First-principles data

Ru(0001), with a quarter layer of O in hcp hollows (2×2), band of the skeletal bend at N bonded to two C, Ru and Ti (the lower in wavenumber of 2 such; one mode per cell) at the reacting site after the step Ti(NMe2)4 → Ti(NMe2)3* + NMe2*, 1.0 nm² cell
functional: r²SCAN+rVV10
remark: such values missed their lab check in r2SCAN+rVV10; the product may have lower forms
harmonic wavenumber: 462 cm-1

pristine (0001) face of beta-Si3N4, band of the umbrella of CH3 bonded to N (mixed with the antisymmetric deformation of CH3 bonded to N; one mode per cell) at the reacting site after the step SiMe3(NMe2) → SiMe3* + NMe2*, slab model with a cell area of 1.5 nm²
functional: r²SCAN+rVV10
remark: such values missed their lab check in r2SCAN+rVV10; the product may have lower forms
harmonic wavenumber: 1470 cm-1

α-cristobalite SiO2(101) with 4.9 single silanols per nm², band of the Al-O stretch of OH bonded to Al and Hf (mixed with the Hf-O stretch of OH bonded to Al and Hf; Hf-O stretch of OH bonded to Hf and Si; one mode per cell) at the reacting site after the step Hf-O-H* + AlMe3 → Hf-O-AlMe2* + CH4 (earlier: HfCl4 binds at O-H and loses Cl as HCl, then H2O replaces the grafted group's Cl with OH, releasing HCl (three times)), 1.6 nm² cell
functional: GGA-PBEsol
remark: such values missed their lab check in r2SCAN+rVV10; the product may have lower forms; less sure, as it couples to atoms that were held
harmonic wavenumber: 446 cm-1

zincblende SiC, (B_Si–C_Si) defect complex, 3C polytype, charge 0, Cs symmetry, local vibrational mode: the highest of 6, mostly of atoms other than the defect's C and B, in a phonon gap
functional: PBEsol at r²SCAN's lattice
remark: its lab check passed, but had no case like this
harmonic wavenumber: 707 cm-1

otherwise H-passivated (110) surface of Si, band of the umbrella of SiH3 bonded to Si (mixed with the umbrella of SiH3 bonded to Ge; one mode per cell) at the reacting site after the step Si2H6(g) → SiH3* + SiH3* (at two bonded surface atoms (bare Si and bare Ge)), slab model with a cell area of 1.3 nm²
functional: rev-vdW-DF2
remark: the product may have lower forms
harmonic wavenumber: 847 cm-1

hexagonal La2O3, (Si_La–Zr_La) defect complex, charge +2, C1 but nearly Cs symmetry, local vibrational mode: the highest of 4 found about its light atoms, mainly a stretch of O-Si
functional: RPBE at r²SCAN's lattice
remark: its lab check passed, but had no case like this
harmonic wavenumber: 857 cm-1

zincblende InP (F-43m), (Be_In–V_P) defect complex, charge +2, C3v symmetry, local vibrational mode: the 4th highest of 4 found about its light atoms, 2-fold degenerate, in a phonon gap
functional: r²SCAN
remark: its lab check passed, but had no case like this; the defect has a further local mode, which wasn't calculated; further local modes may be missing
harmonic wavenumber: 230 cm-1

rhombohedral LaAlO3 (R-3c), (N_O–N_O) defect complex, charge +2, C1 symmetry, local vibrational mode: the only one, mainly a stretch of N-N
functional: r²SCAN
remark: its lab check passed, but had no case like this
harmonic wavenumber: 1415 cm-1
harmonic wavenumber (¹⁵N in place of ¹⁴N at both of the defect's N): 1368 cm-1

zincblende GaP (F-43m), (O_P–Si_Ga) defect complex, charge 0, Cs symmetry, local vibrational mode: the 3rd highest of 6
functional: HSE06 at r²SCAN's lattice
harmonic wavenumber (64-site cell, one k-point): 448 cm-1

bixbyite In2O3, (Mg_In–N_O) defect complex, charge +1, C1 symmetry, local vibrational mode: the 2nd highest of 2, in a phonon gap
functional: r²SCAN
remark: its lab check passed, but had no case like this; may lie within the host's longitudinal optical band
harmonic wavenumber: 269 cm-1
harmonic wavenumber (²⁶Mg in place of ²⁴Mg at the defect's Mg): 267 cm-1

2H-MoS2 (P63/mmc), N on S's site next to O on S's site, 2H polytype, at the measured lattice, charge -1, C3v symmetry, local vibrational mode: the 2nd highest of 3, 2-fold degenerate
functional: RPBE
harmonic wavenumber: 530 cm-1

hexagonal GaN, (P_N–N_i) defect complex, charge 0, Cs symmetry, local vibrational mode: the 2nd highest of 4
functional: r²SCAN
harmonic wavenumber: 802 cm-1
harmonic wavenumber (¹⁵N in place of ¹⁴N at the defect's N): 788 cm-1

cubic Sc2O3 (Ia-3), Zr on Sc's site next to interstitial H, charge 0, C1 symmetry, local vibrational mode: the 2nd highest of 3
functional: RPBE at r²SCAN's lattice
harmonic wavenumber (80-site cell, one k-point): 1294 cm-1

cubic CaF2, (O_F–F_i) defect complex, charge -1, C3v symmetry, local vibrational mode: the 2nd highest of 3, 2-fold degenerate
functional: HSE06 at r²SCAN's lattice
remark: may lie within the host's longitudinal optical band
harmonic wavenumber: 459 cm-1

amorphous InGaZnO4 slab bearing 6.9 OH per square nanometer of surface, band of the bend of OH bonded to Hf and In (the higher in wavenumber of 2 such; one mode per cell) at the reacting site after the step O-HfCl3* + H2O → O-HfCl2(OH)* + HCl (earlier: HfCl4 binds at O-H and loses Cl as HCl), slab model with a cell area of 1.2 nm²
functional: rev-vdW-DF2
remark: such values missed their lab check in r2SCAN+rVV10; one small patch, and a learned potential made the glass; other bonds also changed, which the equation doesn't show; the product may have lower forms
harmonic wavenumber: 860 cm-1

clean Ir(111), gain peak (mostly the symmetric N-H stretch of NH2 bonded to two Ir) in the infrared difference spectrum (after less before, reacting groups only, field normal to the surface, 20 cm-1 line width) of the step N2H4 → NH2* + NH2* (N2H4 dissociates at its N-N bond), slab model with a cell area of 1.0 nm²
functional: r²SCAN+rVV10
remark: such values missed their lab check in r2SCAN+rVV10; the product may have lower forms
harmonic wavenumber: 3405 cm-1

bare W(110), band of the skeletal bend at C bonded to three C and Ru (the 3rd highest in wavenumber of 3 such; 2 modes per cell) at the reacting site after the step Ru(dmbd)(CO)3 → Ru(dmbd)(CO)2* + CO* (dmbd = 2,3-dimethylbutadiene), 1.1 nm² cell
functional: rev-vdW-DF2
remark: such values missed their lab check in r2SCAN+rVV10; the product may have lower forms
harmonic wavenumber (intensity-weighted mean): 430 cm-1

ferroelectric orthorhombic HfO2, (La_Hf–H_i) defect complex, charge 0, C1 symmetry, local vibrational mode: the highest of 2, mainly a stretch of O-H
functional: r²SCAN
harmonic wavenumber: 3583 cm-1
harmonic wavenumber (D in place of the defect's H): 2604 cm-1
harmonic wavenumber (¹⁸O in place of ¹⁶O at an O 0.97 Å from the defect's H): 3572 cm-1

TiN(111) with a full layer of O on the sites of the next N layer and H on one O in three, band of the symmetric Mo-O stretch of O bonded to Mo (one mode per cell) at the reacting site after the step O-H* + MoO2Cl2 → O-MoO2Cl* + HCl, slab model with a cell area of 0.9 nm²
functional: r²SCAN+rVV10
remark: such values missed their lab check in r2SCAN+rVV10; an idealized termination; the product may have lower forms
harmonic wavenumber: 967 cm-1
harmonic wavenumber with D in place of H: 962 cm-1

rocksalt MgO, (B_Mg–F_O) defect complex, charge +2, Cs symmetry, local vibrational mode: the highest of 4
functional: r²SCAN
remark: its lab check passed, but had no case like this
harmonic wavenumber: 1167 cm-1
harmonic wavenumber (¹⁰B in place of ¹¹B at the defect's B): 1209 cm-1
harmonic wavenumber (¹⁸O in place of ¹⁶O at an O 1.40 Å from the defect's B): 1157 cm-1

cubic AlAs, (Si_Al–Si_Al) defect complex, charge 0, Cs symmetry, local vibrational mode: the highest of 6 found about its light atoms
functional: PBEsol at r²SCAN's lattice
remark: the defect has a further local mode, which wasn't calculated; may lie within the host's longitudinal optical band
harmonic wavenumber (64-site cell, one k-point): 401 cm-1

AlN(10-10), with one NH2 on each top Al and one H on each top N, band of the N-H stretch of NH bonded to Al and Hf (one mode per cell) at the reacting site after the step N-H* + N-Hf(NH2)3* → (N)2Hf(NH2)2* + NH3 (earlier: HfCl4 binds at N-H and loses Cl as HCl, then NH3 replaces the grafted group's Cl with NH2, releasing HCl (three times)), 0.9 nm² cell
functional: rev-vdW-DF2
remark: the product may have lower forms
harmonic wavenumber: 3430 cm-1

clean Mo(110), band of the rock of CH3 bonded to N (2 modes per cell) at the reacting site after the step NMe2* → NMe* + CH3* (earlier: NMe2 is adsorbed alone), slab model with a cell area of 1.1 nm²
functional: rev-vdW-DF2
remark: such values missed their lab check in r2SCAN+rVV10; the product may have lower forms
harmonic wavenumber (intensity-weighted mean): 1070 cm-1

zincblende GaAs (F-43m), (Si_As–V_As) defect complex, charge +2, Cs symmetry, local vibrational mode: the 3rd highest of 3, mainly a stretch of Ga-Si
functional: PBEsol at r²SCAN's lattice
harmonic wavenumber (64-site cell, one k-point): 335 cm-1

2H-WSe2 (P63/mmc), Cl on Se's site next to O on Se's site, 2H polytype, at the measured lattice, charge +1, C3v symmetry, local vibrational mode: the 3rd highest of 4
functional: r²SCAN
remark: may lie within the host's longitudinal optical band
harmonic wavenumber: 317 cm-1

wurtzite ZnO (P6_3mc), (Li_Zn–Si_Zn) defect complex, charge +1, Cs symmetry, local vibrational mode: the highest of 8 found about its light atoms, mainly a stretch of O-Si
functional: HSE06 at r²SCAN's lattice
remark: its lab check passed, but had no case like this; further local modes may be missing
harmonic wavenumber: 886 cm-1